Crystal  Symmetry  System  Functional  Remark  Result  experiment
rhombohedral Zn3GaAlO6  No. 160  temperature: 300  Boltzmann equation in PET-MAD, on a structure that the potential relaxed and DFT didn't  -  share of the lattice thermal conductivity that is tunnelling between modes at 300 K by the Boltzmann equation in a learned potential 2.64 %; share of the heat-carrying phonons' scattering that is by four-phonon collisions at 300 K by the Boltzmann equation in a learned potential 7.7 %; free path beyond which half of the heat is carried at 300 K by the Boltzmann equation in a learned potential 32.7 nm; lattice thermal conductivity along a at 300 K by the Boltzmann equation in a learned potential 15.67 W/(m K); lattice thermal conductivity along b at 300 K by the Boltzmann equation in a learned potential 15.67 W/(m K); lattice thermal conductivity along c at 300 K by the Boltzmann equation in a learned potential 9.80 W/(m K)  -
chalcopyrite AgAlTe2  -  temperature: 300, grain: 20, mass of: Ag, mass: 6.9  Boltzmann equation in r2SCAN, with Ag's mass set to 6.9  -  mean lattice thermal conductivity at 300 K by the Boltzmann equation in r2SCAN, with one element's mass changed 4.20 W/(m K); lattice thermal conductivity in its best direction at 300 K by the Boltzmann equation in r2SCAN, with one element's mass changed 4.30 W/(m K); lattice thermal conductivity in its worst direction at 300 K by the Boltzmann equation in r2SCAN, with one element's mass changed 4.00 W/(m K); ratio of the best direction's lattice thermal conductivity to the worst's at 300 K by the Boltzmann equation in r2SCAN, with one element's mass changed 1.08; mean lattice thermal conductivity with one isotope of each element at 300 K by the Boltzmann equation in r2SCAN, with one element's mass changed 4.28 W/(m K); mean width of the phonons, as a share of their frequency, at 300 K by the Boltzmann equation in r2SCAN, with one element's mass changed 3.26 %  -
trigonal Ba5Ta4O15  No. 164  temperature: 300, mass of: Ta, mass: 92.9  Boltzmann equation in r2SCAN, with Ta's mass set to 92.9  -  share of the lattice thermal conductivity that is tunnelling between modes at 300 K by the Boltzmann equation in r2SCAN, with one element's mass changed 14.76 %; share of the heat-carrying phonons' scattering that is by four-phonon collisions at 300 K by the Boltzmann equation in r2SCAN, with one element's mass changed 8.0 %; free path beyond which half of the heat is carried at 300 K by the Boltzmann equation in r2SCAN, with one element's mass changed 27.8 nm; lattice thermal conductivity along a at 300 K by the Boltzmann equation in r2SCAN, with one element's mass changed 3.41 W/(m K); lattice thermal conductivity along b at 300 K by the Boltzmann equation in r2SCAN, with one element's mass changed 3.41 W/(m K); lattice thermal conductivity along c at 300 K by the Boltzmann equation in r2SCAN, with one element's mass changed 2.32 W/(m K)  -
tetragonal CuHg2AlTe4  No. 82  temperature: 300  Boltzmann equation in r2SCAN+rVV10  -  mean lattice thermal conductivity in r2SCAN with dispersion forces at 300 K 1.18 W/(m K); lattice thermal conductivity in its worst direction at 300 K by the Boltzmann equation in r2SCAN 1.13 W/(m K); ratio of the best direction's lattice thermal conductivity to the worst's at 300 K by the Boltzmann equation in r2SCAN 1.13; mean width of the phonons, as a share of their frequency, at 300 K by the Boltzmann equation in r2SCAN 4.30 %; share of the lattice thermal conductivity that is tunnelling between modes at 300 K by the Boltzmann equation in r2SCAN 6.00 %  -
gamma-FeO(OH)  No. 36  -  r2SCAN+U  -  largest atomic moment 3.97 μB; magnetisation 0.00 T; lead of parallel spins over the best other order -105 meV per magnetic atom  FeO(OH) (goethite, Pnma): ordered moment = 3.8 μB (for Fe), saturation magnetisation = 0.0025 T (weak parasitic ferromagnetism, approximate)
monoclinic TiV2O6  No. 8  -  r2SCAN+U  -  free path beyond which half of the heat is carried at 300 K by the Boltzmann equation in r2SCAN+U 58.5 nm; share of the heat-carrying phonons' scattering that is by four-phonon collisions at 300 K by the Boltzmann equation in r2SCAN+U 5.3 %; rise in the lattice thermal conductivity in r2SCAN+U at 300 K with one isotope of each element 0.14 %  -
tetragonal In2SbSe  No. 123  -  r2SCAN+rVV10  -  density 6.85 g/cm³; energy above competing phases 65 meV/atom; cohesive energy 3.06 eV/atom; states at Fermi level 0.29 per eV per atom  -
tetragonal Fe5Co(201) slab  No. 123  -  r2SCAN meta-GGA  -  work function 3.87 eV  -
LiZr3In4  I4/mmm  -  r2SCAN+rVV10  the magnetic order is undecided  largest atomic moment 0.13 μB; magnetisation 0.04 T; size of the spin polarisation at Fermi level 5 %; lead of parallel spins over the best other order -1 meV per magnetic atom  -
orthorhombic ScInS3  No. 70  temperature: 300  Boltzmann equation in PET-MAD, on a structure that the potential relaxed and DFT didn't  -  share of the lattice thermal conductivity that is tunnelling between modes at 300 K by the Boltzmann equation in a learned potential 27.41 %; share of the heat-carrying phonons' scattering that is by four-phonon collisions at 300 K by the Boltzmann equation in a learned potential 15.6 %; free path beyond which half of the heat is carried at 300 K by the Boltzmann equation in a learned potential 14.7 nm; lattice thermal conductivity along a at 300 K by the Boltzmann equation in a learned potential 1.31 W/(m K); lattice thermal conductivity along b at 300 K by the Boltzmann equation in a learned potential 0.97 W/(m K); lattice thermal conductivity along c at 300 K by the Boltzmann equation in a learned potential 1.44 W/(m K)  -
orthorhombic SrMg2O3  No. 71  -  r2SCAN0  -  volume 12.0 Å³/atom  -
Hf3Co8Cu  R3m  -  r2SCAN meta-GGA  -  largest atomic moment 1.68 μB; magnetisation 0.72 T; size of the spin polarisation at Fermi level 53 %; lead of parallel spins over the best other order 56 meV per magnetic atom  -
orthorhombic La3Mg4Si4(010) slab  No. 71  -  r2SCAN meta-GGA  -  surface energy 0.83 J/m2  -
orthorhombic Ca3MgTe4  No. 65  -  HSE06 with independent particles  -  electronic permittivity by independent particles on HSE06's bands 6.18; absorption coefficient at 248 nm on HSE06's bands 84.42 per μm  -
half-Heusler ScRhTe  -  -  HSE06 hybrid DFT  -  calculated least direct gap 1.07 eV  -
hexagonal KCuSe  No. 194  -  strained cells' stresses (r2SCAN+rVV10)  -  longitudinal modulus, as AMSET was given it 78 GPa  -